DFT results

formula; system; theory; remark; adiabatic electron affinity Eea [eV]
gaseous C2F5COF; name: pentafluoropropionyl fluoride; PBE0-D3(BJ)//ωB97X-D3(BJ); this method's mean absolute error is over its lab check's limit; 0.74